Computed values

At the r²SCAN on r²SCAN+rVV10 geometries level, a C atom (in C4F5; bonded to F and 2 C; one of 2 alike) of reacted octafluorocyclobutane (split into C4F5 (on N and Si) and 3 × F (on Si)) on bare β-Si3N4(0001) (coverage 0.67 per nm²) (remark: the surface is metastable, as it has a lower form; other products may be lower) shows a ground-state Bader charge of C of 0.64 e and a range of initial-state C 1s core-level shifts among like atoms (max − min) of 0.25 eV.
At the TASK level, a Si dangling bond (backed by two C and one N) with P in place of the Si near the interface of nitrided SiO2 on 4H-SiC(11-20) (0.7 Å into the 4H-SiC from interface 1) (remark: one site in one model; the same calculation in HSE06 missed its lab check) shows a Fermi level above the 4H-SiC VBM at which charge states +1 and 0 have equal formation energy of 0.27 eV.